Simulation summary

* Zn6SeS2Te3 (P31m): PBEsol a-axis lattice constant 7.048 Å, cell parameter along the c axis 6.686 Å
* ordered IrPtGe0.5Si1.5 (Pm, No. 6), As(Si) center (site 2 of 3), x_As = 8.33%: r2SCAN a-axis lattice constant 5.487 Å, cell length b 3.620 Å, cell parameter along the c axis 6.086 Å, ⟨d⟩ from the doped site to its 8 NNs 2.632 Å, relative change in volume per atom 0.730 %
* In2Al2PSb3 (R3m), Ge substituting for P, 1 in 4: r2SCAN a-axis lattice constant 4.355 Å, cell parameter along the c axis 43.67 Å, ⟨d⟩ from the doped site to its 4 NNs 2.578 Å, relative change in volume per atom 0.197 %
* Ag3NbSe4 (silver niobium selenide) (P-43m, No. 215), P(Se) center, substitution level 1/16: r2SCAN a-axis lattice constant 6.179 Å, ⟨d⟩ from the doped site to its 4 NNs 2.424 Å, relative change in volume per atom -0.862 %